- TiSi₂ (space group No. 63), Re_Si center, energetically preferred site among the inequivalent ones: RPBE on r2SCAN geometries (remark: not checked against measurements) dissolution energy of Re with elemental bulk Re and Si as reference states 1.18 eV
- zincblende GaSb, Cr_Ga center, μ_tot(q = 0) = 3 μB, μ_tot(q = -1) = 4 μB: DD-r2SCAN + one-dimensional multiphonon theory with HSE06 coupling (remark: may be a broken-symmetry spin state; from an extrapolated curve; such values missed their lab check badly, and real capture can be far faster) direct nonradiative multiphonon hole capture cross section at room temperature, initial charge state -1 8.7e-17 cm²
- Al₀.₆₇Sc₀.₃₃N (wurtzite), Zn content 2.08% and Si content 2.08% of cation sites, unstressed, disorder represented by a single Al₃₀Sc₁₆SiZnN₄₈ quasirandom cell: HSE06 on r2SCAN+rVV10 geometries (remark: this method missed its lab check) calculated bandgap (counting any defect levels) 4.4 eV
- zinc blende GaN with Cr on 16.7% of the cation sites, stress-free, one quasi-random Ga40Cr8N48 cell: HSE06 on r2SCAN+rVV10 geometries (remark: not checked against measurements) VBO vs. wurtzite phase, anion-site alignment 0.13 eV, conduction band edge position relative to the wurtzite conduction band edge, aligned at the anions 0.06 eV